{"compound": "Ti3C2", "space_group": "P-3m1, no. 164", "method": "DFT (r2SCAN)", "density of states within about 0.2 eV of the Fermi energy [states/eV per atom]": 0.667, "Drude ħω_p (rms average over x, y and z) [eV]": 3.155, "free-carrier plasma energy in the ab plane [eV]": 3.489, "ħω_p,c [eV]": 2.346, "bulk resistivity × MFP, directional mean [10⁻¹⁶ Ω m²]": 14.71, "(ρλ)_ab [10⁻¹⁶ Ω m²]": 11.84}
{"compound": "FeS", "space_group": "P4/nmm, no. 129", "system": "+2% axial strain along [100] at fixed cross-section", "method": "DFT (LDA)", "density of states within about 0.2 eV of the Fermi energy [states/eV per atom]": 0.544, "Fermi-surface average of v_F [10⁵ m/s]": 2.965, "elastic strain energy [meV per atom]": 2.922, "stress along the uniaxial loading direction (positive for tension) [GPa]": 3.342}
{"compound": "ScV5", "space_group": "Cmmm, no. 65", "system": "at the lattice parameters of ScMo5", "method": "HSE03+SOC", "density of states within about 0.2 eV of the Fermi energy [states/eV per atom]": 0.983}
{"compound": "ScGeS", "space_group": "P4/nmm, no. 129", "system": "at the lattice parameters of YGeS", "method": "rMS-RPBEl", "density of states within about 0.2 eV of the Fermi energy [states/eV per atom]": 0.353}
{"compound": "Zr3InC", "space_group": "Pm-3m, no. 221", "method": "hybrid DFT (HSE06)", "density of states within about 0.2 eV of the Fermi energy [states/eV per atom]": 0.379, "G_H [GPa]": 85.44, "Hill-averaged Young's modulus [GPa]": 214.1, "C11 [GPa]": 286.1, "C12 [GPa]": 73.61, "C44 [GPa]": 73.83}
{"compound": "Sr2Au2ZnSi5", "space_group": "Amm2, no. 38", "system": "-0.5% [100] uniaxial strain", "method": "r2SCAN+SOC", "density of states within about 0.2 eV of the Fermi energy [states/eV per atom]": 0.345, "elastic strain energy [meV per atom]": 0.143, "stress along the uniaxial loading direction (positive for tension) [GPa]": -0.384}
{"compound": "TaNbFe", "space_group": "Imma, no. 74", "method": "DFT-PBEsol", "density of states within about 0.2 eV of the Fermi energy [states/eV per atom]": 1.117, "G_H [GPa]": 68.00, "Hill-averaged Young's modulus [GPa]": 185.2, "Poisson's ratio (Hill)": 0.362, "polycrystalline longitudinal sound velocity [km s⁻¹]": 5.122, "polycrystalline transverse sound velocity [km s⁻¹]": 2.382}
{"compound": "CaNi2AgZn2", "space_group": "P-3m1, no. 164", "method": "DFT-PBEsol", "density of states within about 0.2 eV of the Fermi energy [states/eV per atom]": 0.500, "G_H [GPa]": 34.39, "Hill-averaged Young's modulus [GPa]": 89.90, "C11 [GPa]": 167.3, "C12 [GPa]": 83.39, "C13 [GPa]": 50.09}
{"compound": "FeCoNi2", "space_group": "P4/mmm, no. 123", "system": "(001) in-plane biaxial strain of -2%", "method": "DFT (r2SCAN)", "density of states within about 0.2 eV of the Fermi energy [states/eV per atom]": 0.555, "Fermi-surface average of v_F [10⁵ m/s]": 4.174, "spin polarisation near the Fermi level [%]": -49.77, "largest local spin magnetic moment μ_spin [μB]": 3.017, "elastic strain energy [meV per atom]": 9.486, "direction-averaged in-plane stress σ_ip (positive for tension) [GPa]": -7.429}
{"compound": "ordered Sn0.375Ge0.25Si0.375", "space_group": "P3m1, no. 156", "system": "at 0.5 GPa", "method": "DFT (r2SCAN)", "density of states within about 0.2 eV of the Fermi energy [states/eV per atom]": 0.147}
{"compound": "Cu2Zn4AlSi", "space_group": "P-6m2, no. 187", "method": "r2SCAN+SOC", "density of states within about 0.2 eV of the Fermi energy [states/eV per atom]": 0.271}
{"compound": "TiCu5", "space_group": "Cmmm, no. 65", "method": "DFT (LDA)", "density of states within about 0.2 eV of the Fermi energy [states/eV per atom]": 0.774}
{"compound": "Na2Cu2ZrTe4", "space_group": "C2/m, no. 12", "method": "DFT-PBEsol", "density of states within about 0.2 eV of the Fermi energy [states/eV per atom]": 0.156}
{"compound": "Mn3Fe5", "space_group": "R32, no. 155", "method": "AM05", "density of states within about 0.2 eV of the Fermi energy [states/eV per atom]": 1.827, "spin polarisation near the Fermi level [%]": 13.25, "largest local spin magnetic moment μ_spin [μB]": 2.566}
{"compound": "CaCuSn", "space_group": "P4/nmm", "method": "hybrid DFT (HSE06)", "density of states within about 0.2 eV of the Fermi energy [states/eV per atom]": 0.436}
{"compound": "SnTa2S4Se2", "space_group": "C2/m, no. 12", "method": "DFT (LDA)", "density of states within about 0.2 eV of the Fermi energy [states/eV per atom]": 0.217}
{"compound": "orthorhombic SrCuO2", "system": "at 5 GPa", "method": "DFT (r2SCAN)", "density of states within about 0.2 eV of the Fermi energy [states/eV per atom]": 0.165}
{"compound": "Y3Au2In", "space_group": "P4/mmm, no. 123", "system": "+2% (100) biaxial strain, out-of-plane dimension fixed", "method": "DFT-PBEsol", "density of states within about 0.2 eV of the Fermi energy [states/eV per atom]": 0.673, "elastic strain energy [meV per atom]": 9.996, "direction-averaged in-plane stress σ_ip (positive for tension) [GPa]": 3.277}
{"compound": "BaFe2PAs", "space_group": "I4mm, no. 107", "system": "+1.5% axial strain along [100] at fixed cross-section", "method": "DFT (r2SCAN)", "density of states within about 0.2 eV of the Fermi energy [states/eV per atom]": 0.554, "elastic strain energy [meV per atom]": 2.406, "stress along the uniaxial loading direction (positive for tension) [GPa]": 2.709}
{"compound": "MgSn5", "space_group": "P-62m", "method": "DFT-PBEsol", "density of states within about 0.2 eV of the Fermi energy [states/eV per atom]": 0.519, "Drude ħω_p (rms average over x, y and z) [eV]": 7.837, "free-carrier plasma energy in the ab plane [eV]": 7.960, "ħω_p,c [eV]": 7.584, "bulk resistivity × MFP, directional mean [10⁻¹⁶ Ω m²]": 8.820, "(ρλ)_ab [10⁻¹⁶ Ω m²]": 8.668}
{"compound": "ordered Ba0.5Ca0.5SbN", "space_group": "P-4m2, no. 115", "method": "HISS", "remark": "doubtful", "density of states within about 0.2 eV of the Fermi energy [states/eV per atom]": 0.304}
{"compound": "TiTa2SiC4", "space_group": "P3m1, no. 156", "method": "DFT (r2SCAN)", "density of states within about 0.2 eV of the Fermi energy [states/eV per atom]": 0.246}
{"compound": "ordered CaGe2As0.5P1.5", "space_group": "Pm, no. 6", "system": "+6.75% [010]/[001] shear strain", "method": "hybrid DFT (HSE06)", "density of states within about 0.2 eV of the Fermi energy [states/eV per atom]": 0.054}
{"compound": "CoIrGe2", "space_group": "Pmn21, no. 31", "method": "DFT (r2SCAN)", "density of states within about 0.2 eV of the Fermi energy [states/eV per atom]": 0.700}